DFT results

tetragonal MnRh5Ag2 (I4/mmm) / MACE-MPA-0 (machine-learned potential) (remark: not the ground state) / volume: 15.0 Å^3/atom